Simulation summary

| formula | symmetry | case | method | remark | result |
|---|---|---|---|---|---|
| Cs2SnBr3I3 | No. 42 | - | GGA-PBE | - | lattice parameter along the a axis 11.61 Å; lattice parameter b 11.71 Å; c lattice constant 11.77 Å |
| LuAlGa2O6 | No. 8 | - | MACE-MPA-0 (machine-learned potential) | doubtful | bulk modulus 137 GPa |
| Rh | - | (311)-oriented film, about 11 Å thick, with Co for the outermost Rh | GGA-PBEsol | - | ⟨d_NN⟩ 2.546 Å; vertical distance between the top and bottom atoms 9.679 Å; nearest-neighbor distance between a substituted site and the rest of the film 2.458 Å |
| TiNbO4 | Cmmm | - | LDA | - | electronic DOS in a window of about ±0.2 eV centered on the Fermi energy 0.550 states/eV per atom |
| ordered Ga2Te1.5S0.5Se | No. 1 | - | GGA-PBEsol | - | average distance between Te and its 3 nearest neighbours 2.651 Å |
| CdTiCl6 | No. 5 | 2D form, 2 layers | PBE+D3(BJ) | - | CBM depth below vacuum 5.78 eV |
| Mg2SnGeO6 | R3 | - | MACE-MPA-0 (machine-learned potential) | - | cell volume per atom 10.7 Å³/atom |
| ordered NiP0.5As0.5 | No. 187 | - | PET-OMat-S (machine-learned potential) | - | formation enthalpy -0.33 eV/atom |
| Ga7AlAs8 | Pm | neutral As vacancy (site 5 of 6), 32-atom cell | GGA-PBEsol | - | calculated highest occupied to lowest unoccupied eigenvalue gap 0.000 eV |
| CdZnPF | No. 187 | (11-20)-oriented surface, 8.1 Å film | LDA | - | CBM depth below vacuum 4.52 eV |
| MnSb | No. 194 | (11-20)-oriented surface, 8.0 Å film | GGA-PBEsol | - | electronic DOS in a window of about ±0.4 eV centered on the Fermi energy 0.724 states/eV per atom; spin polarisation of the electronic states near the Fermi level -18.60 %; largest single-site spin moment (m_max) 3.357 Bohr magnetons |
| TiTaSi2 | No. 166 | Ta_Ti^0, 28-atom cell | GGA-PBE | - | electronic DOS in a window of about ±0.4 eV centered on the Fermi energy 0.584 states/eV per atom |
| Cs2HfCl6 | No. 225 | (111)-oriented surface, 6.0 Å film | optB88-vdW | doubtful: it includes the strain energy of another functional's geometry | surface energy per unit area 0.19 J m⁻² |
| HfSnS2Se2 | No. 6 | Se_Sn^0, 24-atom cell, from the pure elements | PET-OMAD-S+D3(BJ) (machine-learned potential) | - | E_f 1.47 eV |
| ordered Sn0.25Ge0.25Si0.5O2 | No. 5 | - | GGA-PBEsol | - | polycrystalline longitudinal elastic wave velocity v_l 3.537 km s⁻¹; polycrystalline transverse sound velocity 2.522 km s⁻¹; Debye temperature (elastic) 327.1 K |
| ordered W0.5Mo0.5S2 | No. 59 | 2D form, 1 layer | r²SCAN+D3(BJ) | - | valence band maximum below the vacuum level 6.02 eV |